First-principles data

## (101)-oriented L10 FeNi surface [P4/mmm]
r²SCAN results
r²SCAN adsorption energy of H₂O: -0.56 eV
r²SCAN adsorption energy of NH₃: -0.88 eV
adsorption energy of H₂O relative to that of NH₃ at the r²SCAN level: 0.318 eV

## Cu₃AsSe₄ [Pmn2₁], neutral Cu vacancy defect
r²SCAN results
vacancy-induced change in total magnetic moment: 0.00 Bohr magnetons

## NiB (nickel monoboride) [Cmcm], (110)-oriented surface, without spin polarization
r²SCAN results
work function: 4.8 eV

## BaSrNiWO6 [F-43m]
r²SCAN+U+rVV10 results
formation energy from the elements: -2.6 eV/atom

## Pd₃Te₄ [C2/m], interstitial Be
r²SCAN results
binding energy for single-Be insertion: -0.60 eV
ΔV on adding one Be atom: 11.4 Å^3
change in total cell magnetisation on addition of one beryllium atom: 0.00 Bohr magnetons

## (116)-oriented NdCo₂B₂ surface [I4/mmm], without spin polarization
r²SCAN results
work function: 3.5 eV

## BaYPd8B2 [P6/mmm], (0001) surface
r²SCAN results
surface energy per unit area: 1.1 J/m^2

## CdBe₂S₃ [Fdd2]
r²SCAN+rVV10 results
formation energy from the elements: -1.0 eV/atom